Formula, Symmetry, System, Method, Remark, Result
Ta₂CSn, No. 166, -, MACE-MPA-0 (machine-learned potential), -, atomic volume 16 Å³/atom
Cs3NbO2S2, Imm2, -, PET-OMat-S (machine-learned potential), -, VRH shear modulus G 8.20 GPa; Hill Young's modulus E_H 19.70 GPa; ν (Hill average) 0.202; aggregate compressional wave velocity V_P 2.623 km s⁻¹; v_t (polycrystal) 1.603 km s⁻¹; Debye temperature from elastic constants 156.4 K
Mg2Cu3Ge, R-3m, -, PET-OMat-S (machine-learned potential), -, formation enthalpy -0.2 eV atom⁻¹
KCd2BO3BrCl, R3, on the lattice of RbCd2BO3BrCl, HSE06, -, calculated lowest direct band-gap energy E_dir 4.670 eV
SrAcGaO₄, No. 107, on the lattice of SrAcAlO4, PBEsol, -, "frequency of the lowest Γ-point optical mode (negative values denote imaginary frequencies) 107.4 cm⁻¹; relative permittivity ε_r (electronic contribution, averaged over directions) 4.462; polarization-averaged long-wavelength refractive index 2.112; signed birefringence (n_ε − n_ω) 0.019"
Ni₃PdAg, No. 15, -, EAM (force field), -, frequency of the lowest Γ-point optical mode (negative values denote imaginary frequencies) 52.77 cm⁻¹
SrGeP2O8, C2/m, -, RS-DDH, -, calculated lowest direct band-gap energy E_dir 8.429 eV
SrPtPb₃, No. 107, at 5 GPa, MACE-MPA-0 (machine-learned potential), without LO-TO splitting, maximum zone-center phonon frequency (no LO-TO splitting) 164 cm⁻¹